Simulation summary

We ran r²SCAN+rVV10 on γ-selenium dioxide (space group Pmc21) and found that its elastic tensor component C44 is 10.1 GPa, its elastic tensor component C55 is 13.2 GPa and its elastic tensor component C66 is 17.5 GPa. We ran r²SCAN on triclinic calcium pyrosulfate (CaS2O7) (space group P-1) and found that its elastic tensor component C24 is -6.1 GPa, its elastic tensor component C25 is 4.4 GPa, its elastic tensor component C26 is -6.2 GPa, its elastic tensor component C34 is -3.9 GPa, its elastic tensor component C35 is -1.2 GPa and its elastic tensor component C36 is -10.8 GPa. We ran r²SCAN on La2Au4Zn3Ge (space group P-4m2) and found that its elastic tensor component C11 is 133 GPa, its elastic tensor component C12 is 62.2 GPa, its elastic tensor component C13 is 92.7 GPa, its elastic tensor component C33 is 118 GPa, its elastic tensor component C44 is 24.3 GPa and its elastic tensor component C66 is 13.9 GPa. When cubic barium iron tantalate (Ba2FeTaO6) (space group Fm-3m) is calculated with r²SCAN+U, the elastic tensor component C11 is 266 GPa, the elastic tensor component C12 is 118 GPa and the elastic tensor component C44 is 112 GPa. When tetragonal TiHf2O6 (space group P42/mnm) is calculated with r²SCAN, the elastic tensor component C11 is 291 GPa, the elastic tensor component C12 is 199 GPa, the elastic tensor component C13 is 156 GPa, the elastic tensor component C33 is 493 GPa, the elastic tensor component C44 is 111 GPa and the elastic tensor component C66 is 223 GPa. We ran r²SCAN+rVV10 on triclinic C24H18BrCo2KO8 (space group P-1) and found that its elastic tensor component C11 is 39.3 GPa, its elastic tensor component C12 is 9.8 GPa, its elastic tensor component C13 is 12.3 GPa, its elastic tensor component C22 is 24.1 GPa, its elastic tensor component C23 is 16.8 GPa and its elastic tensor component C33 is 22.3 GPa. When monoclinic Pd8Cr2Mg (space group C2/m) is calculated with r²SCAN, the elastic tensor component C46 is 1.8 GPa. When monoclinic C11H12N2O (space group P21) is calculated with r²SCAN+rVV10, the elastic tensor component C11 is 19.7 GPa, the elastic tensor component C12 is 10.1 GPa, the elastic tensor component C13 is 8.1 GPa, the elastic tensor component C22 is 16.5 GPa, the elastic tensor component C23 is 7.7 GPa and the elastic tensor component C33 is 31.5 GPa. When monoclinic GaCo5 (space group C2/m) is calculated with r²SCAN, the elastic tensor component C11 is 328 GPa, the elastic tensor component C12 is 139 GPa, the elastic tensor component C13 is 96.7 GPa, the elastic tensor component C22 is 328 GPa, the elastic tensor component C23 is 96.9 GPa and the elastic tensor component C33 is 373 GPa. We ran r²SCAN on AgAuGa2O4 (space group P-6m2) and found that its elastic tensor component C11 is 263 GPa, its elastic tensor component C12 is 99.8 GPa, its elastic tensor component C13 is 95.3 GPa, its elastic tensor component C33 is 457 GPa and its elastic tensor component C44 is 18.2 GPa. When orthorhombic IrRhNi (space group Imm2) is calculated with r²SCAN, the elastic tensor component C11 is 507 GPa, the elastic tensor component C12 is 224 GPa, the elastic tensor component C13 is 161 GPa, the elastic tensor component C22 is 420 GPa, the elastic tensor component C23 is 226 GPa and the elastic tensor component C33 is 523 GPa. When orthorhombic BaSi6 (space group Cmcm) is calculated with r²SCAN, the elastic tensor component C11 is 124 GPa, the elastic tensor component C12 is 86.8 GPa, the elastic tensor component C13 is 37.7 GPa, the elastic tensor component C22 is 137 GPa, the elastic tensor component C23 is 29.8 GPa and the elastic tensor component C33 is 144 GPa.